compound, symmetry, functional, result
Gd10Si8O3, #191, r2SCAN meta-GGA, "number of electrons in occupied 2p states per O atom 4.8; oxygen 2p band centre (filled states only, Fermi level at zero) -5.23 eV"
Li2SnTeO6, Pnn2, r2SCAN meta-GGA, number of electrons in occupied 5s states per Sn atom 0.6; Sn 5s-band center vs. VBM (occupied states) -6.40 eV; number of electrons in occupied 5p states per Sn atom 0.9; Sn 5p-band center vs. VBM (occupied states) -3.90 eV; number of electrons in occupied 5s states per Te atom 0.7; Te 5s-band center vs. VBM (occupied states) -9.37 eV
Ni15GaSi4, #123, r2SCAN meta-GGA, "number of electrons in occupied 3d states per Ni atom 8.9; nickel 3d band centre (filled states only, Fermi level at zero) -2.15 eV; number of electrons in occupied 4s states per Ga atom 1.3; gallium 4s band centre (filled states only, Fermi level at zero) -7.39 eV; number of electrons in occupied 4p states per Ga atom 2.5; gallium 4p band centre (filled states only, Fermi level at zero) -4.41 eV"
Na3Pb2US6, C2/m, r2SCAN meta-GGA, number of electrons in occupied 6s states per Pb atom 1.9; Pb 6s-band center vs. VBM (occupied states) -6.34 eV; number of electrons in occupied 6p states per Pb atom 1.5; number of electrons in occupied 6d states per U atom 2.6; number of electrons in occupied 5f states per U atom 2.8; U 5f-band center vs. VBM (occupied states) -0.76 eV
AgTeSeBr, #14, r²SCAN+rVV10, number of electrons in occupied 4p states per Se atom 4.3; Se 4p-band center vs. VBM (occupied states) -3.02 eV; number of electrons in occupied 4p states per Br atom 5.5; Br 4p-band center vs. VBM (occupied states) -2.36 eV
Sc4InSbN2, P-6m2, r2SCAN meta-GGA, "number of electrons in occupied 3d states per Sc atom 1.7; scandium 3d band centre (filled states only, Fermi level at zero) -2.60 eV; number of electrons in occupied 5s states per In atom 1.2; indium 5s band centre (filled states only, Fermi level at zero) -5.19 eV; number of electrons in occupied 5p states per In atom 2.3; indium 5p band centre (filled states only, Fermi level at zero) -2.19 eV"
Ta3AlB4, #47, r2SCAN meta-GGA, "number of electrons in occupied 5d states per Ta atom 4.1; tantalum 5d band centre (filled states only, Fermi level at zero) -3.64 eV; number of electrons in occupied 3p states per Al atom 2.0; aluminum 3p band centre (filled states only, Fermi level at zero) -4.27 eV; number of electrons in occupied 2p states per B atom 2.5; boron 2p band centre (filled states only, Fermi level at zero) -5.72 eV"
Pt9In2Ga, #123, r2SCAN meta-GGA, "number of electrons in occupied 4s states per Ga atom 1.3; gallium 4s band centre (filled states only, Fermi level at zero) -6.74 eV; number of electrons in occupied 4p states per Ga atom 2.1; gallium 4p band centre (filled states only, Fermi level at zero) -4.95 eV"
CuCdSnO4, #74, r²SCAN+U, number of electrons in occupied 3d states per Cu atom 9.2; Cu 3d-band center vs. VBM (occupied states) -3.13 eV; number of electrons in occupied 4d states per Cd atom 9.9; Cd 4d-band center vs. VBM (occupied states) -6.70 eV; number of electrons in occupied 5s states per Sn atom 0.6; Sn 5s-band center vs. VBM (occupied states) -6.51 eV
Sc4Ir5Al, P4/mmm, r2SCAN meta-GGA, "number of electrons in occupied 3d states per Sc atom 1.9; scandium 3d band centre (filled states only, Fermi level at zero) -3.24 eV; number of electrons in occupied 5d states per Ir atom 8.1; iridium 5d band centre (filled states only, Fermi level at zero) -3.37 eV; number of electrons in occupied 3p states per Al atom 2.2; aluminum 3p band centre (filled states only, Fermi level at zero) -4.83 eV"
C12H10CuN6O3, #2, r²SCAN+rVV10, number of electrons in occupied 3d states per Cu atom 9.3; Cu 3d-band center vs. VBM (occupied states) -2.37 eV; number of electrons in occupied 2p states per C atom 2.5; C 2p-band center vs. VBM (occupied states) -5.76 eV; number of electrons in occupied 2p states per O atom 4.8; O 2p-band center vs. VBM (occupied states) -4.28 eV
CsTmP4O12·6H2O, #15, r2SCAN meta-GGA, number of electrons in occupied 5p states per Cs atom 6.0; Cs 5p-band center vs. VBM (occupied states) -5.08 eV; number of electrons in occupied 5d states per Tm atom 1.1; Tm 5d-band center vs. VBM (occupied states) -3.31 eV; number of electrons in occupied 1s states per H atom 0.4; H 1s-band center vs. VBM (occupied states) -6.11 eV
PbMnO3, #13, r²SCAN+U+rVV10, "number of electrons in occupied 6s states per Pb atom 1.7; lead 6s band centre (filled states only, Fermi level at zero) -5.94 eV; number of electrons in occupied 6p states per Pb atom 1.1; lead 6p band centre (filled states only, Fermi level at zero) -2.60 eV; number of electrons in occupied 3d states per Mn atom 4.8; manganese 3d band centre (filled states only, Fermi level at zero) -6.03 eV"
Sc2PtAu6, #12, r2SCAN meta-GGA, "number of electrons in occupied 3d states per Sc atom 1.9; scandium 3d band centre (filled states only, Fermi level at zero) -3.13 eV; number of electrons in occupied 5d states per Pt atom 9.1; platinum 5d band centre (filled states only, Fermi level at zero) -3.49 eV; number of electrons in occupied 5d states per Au atom 9.7; gold 5d band centre (filled states only, Fermi level at zero) -4.82 eV"
BaBiSe3, #19, r²SCAN+rVV10, number of electrons in occupied 5p states per Ba atom 6.0; Ba 5p-band center vs. VBM (occupied states) -12.35 eV; number of electrons in occupied 6s states per Bi atom 1.9; Bi 6s-band center vs. VBM (occupied states) -10.45 eV; number of electrons in occupied 6p states per Bi atom 2.3; number of electrons in occupied 4p states per Se atom 4.8
La2Pd4Zn3Al, P-4m2, r2SCAN meta-GGA, "number of electrons in occupied 3d states per Zn atom 10; zinc 3d band centre (filled states only, Fermi level at zero) -7.38 eV; number of electrons in occupied 3p states per Al atom 2.3; aluminum 3p band centre (filled states only, Fermi level at zero) -2.82 eV"